Simulation summary

1. α-Al2O3 [R-3c, rhombohedral], Ge–N complex (Ge_Al–N_O), charge +1, spin 1/2, about C1 symmetry, nucleus: O with 3 Al at 1.89 to 2.01 Å and 1 Ge at 1.96 Å, 2.69 Å from the atom with the most spin: PBEsol on HSE06 geometries ¹⁷O hyperfine coupling (A_xx + A_yy + A_zz)/3 -1.18 MHz, electron–nuclear dipolar coupling constant T for ¹⁷O (A∥ = A_iso + 2T) -4.68 MHz, ¹⁷O quadrupole coupling constant 2.67 MHz, net unpaired spin inside the atomic Voronoi polyhedron 0.026 electrons
2. o-HfO2 [Pca21, orthorhombic], Ti–H complex (Ti_Hf–H_i), charge +2, spin 1/2, about C1 symmetry, nucleus: O with 1 Ti at 1.89 Å and 2 Hf at 2.23 to 2.55 Å, 2.23 Å from the atom with the most spin: r²SCAN on HSE06 geometries (remark: the electron may be partly the host's own; in a test radical the isotropic part was over 25% off the all-electron value) ¹⁷O hyperfine coupling (A_xx + A_yy + A_zz)/3 -70.5 MHz, electron–nuclear dipolar coupling constant T for ¹⁷O (A∥ = A_iso + 2T) -69.3 MHz
3. monoclinic ZrO2 [P21/c], Nb on Zr's site next to Y on Zr's site, charge +1, spin 1/2, about C1 symmetry, nucleus: O with 3 Zr at 2.03 to 2.17 Å, 2.77 Å from the atom with the most spin: HSE ¹⁷O hyperfine coupling (A_xx + A_yy + A_zz)/3 -9.58 MHz, electron–nuclear dipolar coupling constant T for ¹⁷O (A∥ = A_iso + 2T) -9.53 MHz, ¹⁷O quadrupole coupling constant -1.31 MHz, quadrupolar asymmetry parameter η_Q 0.76, net unpaired spin inside the atomic Voronoi polyhedron 0.055 electrons, N_s↑ − N_s↓ in the atom's PAW sphere 0.002 electrons
4. β-Ga2O3 [C2/m], C on O's site next to Fe on Ga's site, charge +1, spin 2, on the Ga site with 6 O at a mean 2.00 Å and the O site with 3 Ga at a mean 1.87 Å, about Cs symmetry, nucleus: O with 2 Ga at 1.84 to 1.95 Å and 1 Fe at 1.93 Å, 1.93 Å from the atom with the most spin, mean of 2 alike: HSE (remark: may be spin-contaminated) ¹⁷O hyperfine coupling (A_xx + A_yy + A_zz)/3 -16.4 MHz, electron–nuclear dipolar coupling constant T for ¹⁷O (A∥ = A_iso + 2T) 2.17 MHz, ¹⁷O quadrupole coupling constant 4.08 MHz, quadrupolar asymmetry parameter η_Q 0.55, net unpaired spin inside the atomic Voronoi polyhedron 0.128 electrons, N_s↑ − N_s↓ in the atom's PAW sphere 0.008 electrons
5. ordered Hf0.5Zr0.5O2 [Pc, monoclinic], Sc–vacancy complex (Sc_Hf–V_O), polar orthorhombic phase, Hf and Zr in alternate (001) planes, charge +2, spin 1/2, on the O site with 2 Hf and 1 Zr at a mean 2.11 Å, about C1 symmetry, nucleus: O with 2 Hf at 2.14 to 2.21 Å and 2 Zr at 2.20 to 2.22 Å, 2.72 Å from the atom with the most spin: DD-PBE0 on HSE06 geometries ¹⁷O hyperfine coupling (A_xx + A_yy + A_zz)/3 -1.61 MHz, electron–nuclear dipolar coupling constant T for ¹⁷O (A∥ = A_iso + 2T) -3.73 MHz, ¹⁷O quadrupole coupling constant -1.65 MHz, net unpaired spin inside the atomic Voronoi polyhedron 0.018 electrons
6. α-quartz O2Si, Cd atom occupying a Si lattice site, charge +2, spin 2, about C2 symmetry, nucleus: O with 2 Si at 1.59 to 1.63 Å, 2.47 Å from the atom with the most spin, mean of 2 alike: DD-PBE0 on HSE06 geometries (remark: a lower, rearranged state exists; the ground state is unsure) ¹⁷O hyperfine coupling (A_xx + A_yy + A_zz)/3 -1.94 MHz, electron–nuclear dipolar coupling constant T for ¹⁷O (A∥ = A_iso + 2T) -3.42 MHz, ¹⁷O quadrupole coupling constant -5.33 MHz, net unpaired spin inside the atomic Voronoi polyhedron 0.069 electrons